Compound & Space group & Functional & C44 [GPa] & Poisson's ratio (Voigt–Reuss–Hill average) & Longitudinal acoustic velocity (polycrystalline average) [km s⁻¹] & Transverse elastic wave velocity in the polycrystal [km s⁻¹] & Debye temperature (elastic) [K] \\
\hline
AuCuMg2 & P4/mmm & PET-OMAD-S (machine-learned potential) & 62.33 & 0.324 & 3.919 & 1.999 & 263.3 \\